| Formula | System | Theory | Remark | Br-Br interatomic distance at the saddle point, a bond the reaction breaks [angstrom] | Lower bound on the imaginary frequency of the transition state [cm^-1] |
|---|---|---|---|---|---|
| Br-terminated Si(100)-(2×1), one Br per dimer atom | etch step Br2(g) → Br (on its neighbour Si and the site's own Si) + Br (on the site's own Si), with the surface's Si-Si (the named bond) parted (the first reaction of Br2 near the Si-Si back bond of (*Si)2SiBr2; once the site has reacted with 1 Br2), 1.18 nm^2 surface supercell | r2SCAN+rVV10 | includes the strain of a crowded layer; one ligand starts as a bridge to another atom; the saddle covers only a later part of the step | 2.34 | 49 |